First-principles data

Compound & Space group & Case & Functional & Result \\
\hline
V$_{4}$NbSi$_{3}$ & No. 140 & (001)-plane biaxial strain: +3.6%, cell clamped out of plane & r2SCAN & average nearest-neighbour interatomic distance 2.525 Å; shortest V–neighbor distance in the first coordination shell 2.563 Å; maximum distance from V to its first-shell neighbors 3.206 Å \\
rock-salt TiN & - & ε$_{biax}$ = +1.2% in the (001) plane & SevenNet-l3i5 (machine-learned potential) & lowest ω$_{opt}$(Γ) (< 0 if imaginary) 448.7 cm-1 \\